Simulation summary

- ZnAlPS (R3m): DFT-r2SCAN me* 0.37 mₑ
- F4O2Rb2S (I4/mmm, no. 139): DFT (LDA) me* 0.76 mₑ
- Cs2F6Li3Na (C2, no. 5): r2SCAN+D3(BJ)-ATM me* 0.55 mₑ
- ordered Cd0.25Zn0.75Se0.5S0.25Te0.25 (Cm, no. 8): DFT-PBEsol (remark: doubtful: the gap is so narrow that the bands may be inverted) me* 0.08 mₑ
- AlIn2PSb2 (I-4m2, no. 119): DFT (LDA) (remark: doubtful: the gap is so narrow that the bands may be inverted) me* 0.03 mₑ
- CaO2Tl2 (R-3m, no. 166): rev-vdW-DF2 (remark: doubtful) me* 0.92 mₑ
- AlCa2NaS4 (I-42m, no. 121): DFT-HSE06 (remark: doubtful: it relaxed to a cell whose proportions differ from the given one's by over 8%) me* 0.32 mₑ
- CO3Sr (R3m, no. 160): DFT-PBEsol me* 0.82 mₑ
- LuAlTa2O8 (Cmmm): r2SCAN+rVV10 me* 1.31 mₑ
- K2NaRhF6 (Fm-3m): r2SCAN+rVV10 me* 2.00 mₑ
- InBiV2O8 (I-4m2): r2SCAN+D3(BJ)-ATM me* 2.95 mₑ
- ordered NaIn0.5Ga0.5Se2 (I-4, no. 82): r2SCAN+D3(BJ)-ATM me* 0.24 mₑ
- HgZn2S2Se (Imm2): DFT-r2SCAN me* 0.12 mₑ
- CaBa2Br6 (R-3m): DFT (LDA) me* 0.80 mₑ
- CsI5In2K2 (C2/m, no. 12): DFT-PBEsol me* 0.54 mₑ
- ordered Mg0.25Cd0.5Zn0.25Se (P-42m, no. 111): DFT-PBEsol me* 0.10 mₑ